DFT results

Within PET-OMat-S (machine-learned potential), Sn2Pb2SeSTe2 (space group P2/m) (remark: doubtful: the cell and its end members may not have kept one structure) is found to have an alloy formation enthalpy from the P2/m parent compounds PbSnSeTe and PbSnSTe of 5.370 meV/atom.